- cyclo[CCCH2CH2CCHCHCH2]* + O* → cyclo[CCCH2CHCCHCHCH2]* + OH* on Rh(211): optB88-vdW//rev-vdW-DF2 (remark: the same calculation in rev-vdW-DF2 missed its lab check) ETS − EIS, with the reactants adsorbed separately as the initial state 1.28 eV
- the reaction CHCH(O)CHC* + O* → CCHCH(C)O* + OH* on Ru(0001): optB88-vdW//rev-vdW-DF2 (remark: the same calculation in rev-vdW-DF2 missed its lab check) ETS − EIS, with the reactants adsorbed separately as the initial state 1.65 eV
- cyclo[CCHCHCHCH]* + O* → cyclo[CCCHCHCH]* + OH* on Mo(111): r2SCAN+rVV10//rev-vdW-DF2 (remark: the same calculation in rev-vdW-DF2 missed its lab check) ETS − EIS, with the reactants adsorbed separately as the initial state 1.04 eV
- conversion of adsorbed CHCHCHCCHCO and adsorbed oxygen into adsorbed CCHCHCCHCO and adsorbed OH on Ir(111): optB88-vdW//rev-vdW-DF2 (remark: the same calculation in rev-vdW-DF2 missed its lab check) ETS − EIS, with the reactants adsorbed separately as the initial state 1.75 eV
- reaction Al(C2H5)2* + ScBr3* → Al(C2H5)2Br* + ScBr2* on the Al/Sc-terminated Al3Sc(111) surface: r2SCAN+rVV10//rev-vdW-DF2 (remark: the same calculation in rev-vdW-DF2 missed its lab check) ETS − EIS, with the reactants adsorbed separately as the initial state 1.33 eV
- surface step TiF2* + H* ⟶ TiF* + HF* on C54-type TiSi2(111) terminated by Si: optB88-vdW//rev-vdW-DF2 (remark: the same calculation in rev-vdW-DF2 missed its lab check; the saddle is only one stage's, and another may be higher; DFT didn't follow the whole path) ETS − EIS, with the reactants adsorbed separately as the initial state 1.40 eV
- reaction TiF4* + Al* → TiF3* + AlF* on Al-terminated Al3Ti(110): optB88-vdW//rev-vdW-DF2 (remark: the same calculation in rev-vdW-DF2 missed its lab check; the saddle is only one stage's, and another may be higher; DFT didn't follow the whole path) ETS − EIS, with the reactants adsorbed separately as the initial state 0.89 eV
- the reaction H2O* + F* → HF* + OH* on Al-terminated θ-CuAl2(001): RPBE//rev-vdW-DF2 (remark: a lower minimum lies just before the saddle; the top lies below the separated reactants or products) ETS − EIS, with the reactants adsorbed separately as the initial state 0.69 eV
- reaction Rh(C2H4)2(Cp)* + H* → Rh(C2H4)2* + CpH* on Al/Rh-terminated RhAl(110): RPBE//rev-vdW-DF2 (remark: the path may rise further; only an estimate, as no saddle converged) ETS − EIS, with the reactants adsorbed separately as the initial state 1.50 eV
- the reaction Mo(NH2)(Cp)* + H* → Mo(NH2)* + CpH* on Mo/N-terminated β-Mo2N(001): r2SCAN+rVV10//rev-vdW-DF2 (remark: the same calculation in rev-vdW-DF2 missed its lab check; only an estimate, as no saddle converged) ETS − EIS, with the reactants adsorbed separately as the initial state 2.33 eV
- reaction W(N(CH3)2)2* + H* → W(N(CH3)2)* + HN(CH3)2* on Si-terminated tetragonal WSi2(112): RPBE//rev-vdW-DF2 (remark: only an estimate, as no saddle converged) ETS − EIS, with the reactants adsorbed separately as the initial state 1.27 eV
- the reaction Ti(N(CH3)2)CpN* + H* → TiCpN* + HN(CH3)2* on N/Ti-terminated TiN(100): rev-vdW-DF2 (remark: this method missed its lab check; the saddle is only one stage's, and another may be higher; DFT didn't follow the whole path) ETS − EIS, with the reactants adsorbed separately as the initial state 1.40 eV
- the reaction MoF6* + SiI3* → MoF5* + SiFI3* on Si-terminated Mo3Si(110): r2SCAN+rVV10//rev-vdW-DF2 (remark: the same calculation in rev-vdW-DF2 missed its lab check; further bonds break past the saddle) ETS − EIS, with the reactants adsorbed separately as the initial state 1.56 eV
- reaction W((CH3)3CN)2(N(CH3)2)2* + O* → W(CH3C(CH2)(CH3)N)((CH3)3CN)(N(CH3)2)2* + OH* on W(110): rev-vdW-DF2 (remark: this method missed its lab check) ETS − EIS, with the reactants adsorbed separately as the initial state 1.47 eV
- surface step TaF5* + AlH3* → AlH3F* + TaF4* on the aluminum-terminated (110) face of Al3Ta: rev-vdW-DF2 (remark: this method missed its lab check) ETS − EIS, with the reactants adsorbed separately as the initial state 0.41 eV
- NbF* + H* → Nb* + HF* on NbSi2 (10-12), Si-terminated surface: optB88-vdW//rev-vdW-DF2 (remark: the same calculation in rev-vdW-DF2 missed its lab check; only an estimate, as no saddle converged; the top lies below the separated reactants or products) ETS − EIS, with the reactants adsorbed separately as the initial state 2.34 eV
- Si2H6* + Cl* -> SiH3SiH2* + HCl* on Co/Si-terminated CoSi (100): r2SCAN+rVV10//rev-vdW-DF2 (remark: the same calculation in rev-vdW-DF2 missed its lab check; the slab's lower magnetic state isn't used) ETS − EIS, with the reactants adsorbed separately as the initial state 0.90 eV
- the reaction Ni(iPr-dad)2* + O* → Ni(CH3CH(CH3)NCHCHNC(CH3)CH3)(iPr-dad)* + OH* on Ni(111), iPr-dad: 1,4-diisopropyl-1,4-diazabutadiene: RPBE//rev-vdW-DF2 (remark: a lower minimum lies just before the saddle) ETS − EIS, with the reactants adsorbed separately as the initial state 0.97 eV
- the reaction Ta(N(CH3)2)* + H* → Ta* + HN(CH3)2* on Si-terminated TaSi2(10-12): rev-vdW-DF2 (remark: this method missed its lab check; the saddle is only one stage's, and another may be higher; DFT didn't follow the whole path) ETS − EIS, with the reactants adsorbed separately as the initial state 1.88 eV
- conversion of H2O* and O* into 2 OH* on CoAl(110) terminated by both aluminum and cobalt: optB88-vdW//rev-vdW-DF2 (remark: the same calculation in rev-vdW-DF2 missed its lab check; a lower minimum lies just before the saddle; the top lies below the separated reactants or products) ETS − EIS, with the reactants adsorbed separately as the initial state -0.06 eV
- reaction H2* + Cl* → HCl* + H* on Si-terminated MnP-type RhSi(011) (axes b < a < c): optB88-vdW//rev-vdW-DF2 (remark: the same calculation in rev-vdW-DF2 missed its lab check) ETS − EIS, with the reactants adsorbed separately as the initial state 1.09 eV
- bimolecular surface step from Al(N(CH3)2)3* + RuCl2(CO)3* to Al(N(CH3)2)3Cl* + RuCl(CO)3* on RuAl(100) terminated by Al atoms: rev-vdW-DF2 (remark: this method missed its lab check; close to its periodic image, so may depend on the cell's size; further bonds break past the saddle) ETS − EIS, with the reactants adsorbed separately as the initial state 1.06 eV
- reaction Ti(N(CH3)2)2Cl* + AlH3Cl* → TiH(N(CH3)2)2Cl* + AlH2Cl* on Al-terminated γ-TiAl(110): r2SCAN+rVV10//rev-vdW-DF2 (remark: the same calculation in rev-vdW-DF2 missed its lab check; a bond is so stretched that an adsorbate may be little more than its pieces; the slab's lower magnetic state isn't used) ETS − EIS, with the reactants adsorbed separately as the initial state 0.36 eV
- conversion of adsorbed CH3C and adsorbed oxygen into adsorbed CH2C and adsorbed OH on Cu(111): rev-vdW-DF2 (remark: this method missed its lab check) ETS − EIS, with the reactants adsorbed separately as the initial state 0.83 eV
- reaction N2H4* + CH3O* → CH3OH* + NH2NH* on N-terminated ε-TaN(10-11): optB88-vdW//rev-vdW-DF2 (remark: the same calculation in rev-vdW-DF2 missed its lab check) ETS − EIS, with the reactants adsorbed separately as the initial state 1.12 eV
- formation of HCl* and OH* from H2O* and Cl* on the Si-terminated (011) facet of IrSi (unit cell with b < a < c): RPBE//rev-vdW-DF2 (remark: only an estimate, as no saddle converged) ETS − EIS, with the reactants adsorbed separately as the initial state 0.54 eV
- conversion of H2O* and O* into 2 OH* on NiSi(111) terminated by both nickel and silicon: rev-vdW-DF2 (remark: this method missed its lab check; a lower minimum lies just before the saddle; the top lies below the separated reactants or products) ETS − EIS, with the reactants adsorbed separately as the initial state -0.25 eV